Computed values

monoclinic ZrO2 (space group P21/c), F on O's site next to La on Zr's site, charge +1, spin 1/2, on the O site with 3 Zr at a mean 2.09 Å, about C1 symmetry, nucleus: F with 2 Zr at 2.10 to 2.25 Å and 1 La at 2.32 Å, part of the defect, 3.11 Å from the atom with the most spin / r2SCAN on HSE06 geometries (remark: a lower, rearranged state exists) / Voronoi atomic spin population ρ 0.000 electrons
zinc-blende gallium arsenide, Hf-for-Ga substitution, charge 0, spin 1/2, about D2 symmetry, nucleus: Ga with 4 As at 2.44 to 2.46 Å, 4.06 Å from the atom with the most spin, mean of 4 alike / HSE06 / Voronoi atomic spin population ρ 0.003 electrons / N_s↑ − N_s↓ in the atom's PAW sphere 0.001 electrons
baddeleyite-type hafnium oxide, Sc-for-Hf substitution paired with a Ta-for-Hf substitution, charge +1, spin 1/2, about C1 symmetry, nucleus: Sc with 7 O at 2.05 to 2.31 Å, part of the defect, 2.19 Å from the atom with the most spin / HSE06 / Voronoi atomic spin population ρ -0.009 electrons / N_s↑ − N_s↓ in the atom's PAW sphere -0.001 electrons / p-orbital spin population in the atom's PAW sphere -0.002 electrons / d contribution to the site's PAW-sphere spin magnetisation -0.010 electrons
germanium-I, P–vacancy pair (E center), at the measured lattice, charge 0, spin 1/2, about Cs symmetry, nucleus: Ge with 4 Ge at 2.44 to 2.49 Å, 5.86 Å from the atom with the most spin, mean of 2 alike / r2SCAN on HSE06 geometries (remark: probably depends on the cell's size; sensitive to the k-mesh) / Voronoi atomic spin population ρ 0.036 electrons
β-silicon nitride, Ir-for-Si substitution, charge -1, spin 1, about Cs symmetry, nucleus: Si with 4 N at 1.67 to 1.79 Å, 2.8 Å from the atom with the most spin / HSE06 (remark: the ground state is unsure) / Voronoi atomic spin population ρ 0.004 electrons / N_s↑ − N_s↓ in the atom's PAW sphere -0.001 electrons / d contribution to the site's PAW-sphere spin magnetisation 0.002 electrons
α-quartz SiO2 (space group P3221), P on Si's site next to Sn on Si's site, charge 0, spin 1/2, about C1 symmetry, nucleus: P with 4 O at 1.49 to 1.55 Å, part of the defect, 3.19 Å from the atom with the most spin / PBEsol on HSE06 geometries / Voronoi atomic spin population ρ 0.008 electrons
rutile tin dioxide, Ga-for-Sn substitution paired with a Zn-for-Sn substitution, charge -2, spin 1/2, about Cs symmetry, nucleus: Sn with 6 O at 2.01 to 2.09 Å, 4.74 Å from the atom with the most spin / r2SCAN on HSE06 geometries / Voronoi atomic spin population ρ -0.001 electrons
diamond cubic silicon, substitutional Pt dopant paired with a substitutional S dopant, charge +1, spin 1/2, about C1 symmetry, nucleus: Si with 4 Si at 2.35 to 2.36 Å, 5.94 Å from the atom with the most spin / r2SCAN on HSE06 geometries / Voronoi atomic spin population ρ 0.035 electrons
cubic diamond (carbon), Be-vacancy complex, charge +1, spin 1/2, about Cs symmetry, nucleus: C with 4 C at 1.54 to 1.57 Å, 2.44 Å from the atom with the most spin / r2SCAN on HSE06 geometries (remark: may not be the lowest state of this charge) / Voronoi atomic spin population ρ 0.020 electrons
cubic yttrium oxide, Hf-for-Y substitution paired with an O-site vacancy, charge 0, spin 1/2, on the Y site with 6 O at a mean 2.28 Å, about C1 symmetry, nucleus: Hf with 5 O at 2.06 to 2.23 Å, part of the defect, 4.1 Å from the atom with the most spin / HSE06 / Voronoi atomic spin population ρ 0.060 electrons / N_s↑ − N_s↓ in the atom's PAW sphere 0.002 electrons / p-orbital spin population in the atom's PAW sphere 0.001 electrons / d contribution to the site's PAW-sphere spin magnetisation 0.030 electrons
bixbyite indium oxide (space group Ia-3, #206), Ga-for-In substitution paired with a Mo-for-In substitution, charge +2, spin 1/2, on the In site with 6 O at a mean 2.19 Å and the In site with 6 O at a mean 2.19 Å, about C1 symmetry, nucleus: Mo with 6 O at 1.82 to 2.21 Å, part of the defect and with the most spin / r2SCAN on HSE06 geometries / Voronoi atomic spin population ρ 0.801 electrons
wurtzite gallium nitride, Fe-for-Ga substitution paired with a Ge-for-Ga substitution, charge 0, spin 2, about C1 symmetry, nucleus: Ga with 4 N at 1.94 to 1.95 Å, 3.22 Å from the atom with the most spin / DD-PBE0 on HSE06 geometries / Voronoi atomic spin population ρ 0.006 electrons